DFT results

Q: What does B3LYP-D4/C-PCM give for the intermediate for Sc-O bond breaking in Sc₂O₃ wet etching by aqueous F⁻ (cluster model ScF₂(H₂O)-OSc(OH)₂(H₂O)) (3 further explicit waters, etchant at 1 mol/L, a path on which the metal first binds the new group; at this point: with the bond whole and a new group other than water on the metal)?
A: The Sc–O_LG distance (LG: leaving group) is 2.150 angstrom.

Q: What does B3LYP-D4/C-PCM give for the second transition state in the aqueous cleavage of the Sc-O bond of ScF2(H2O)-OSc(OH)2(H2O) (a cluster model of Sc2O3) by F⁻ (3 further explicit waters, etchant at 1 mol/L, a path on which the metal first binds the new group; at this point: Sc-O breaks)?
A: The Sc–O_LG distance (LG: leaving group) is 3.278 angstrom and the abs(ν_imag) is 88 cm^-1.

Q: What does ωB97X-D3(BJ) give for gaseous Sc(OMe)2⁻ (singlet, anion of: dimethoxoscandium)?
A: The r(Sc-O) (center to ligand) is 1.889 angstrom and the O-Sc-O bond angle is 129 °.

Task: estimate the ωB97X-D3(BJ) result for gaseous Sc(OH)3 (name: trihydroxoscandium).
Answer: r(Sc-O) (center to ligand) 1.879 angstrom and O-Sc-O bond angle 120 °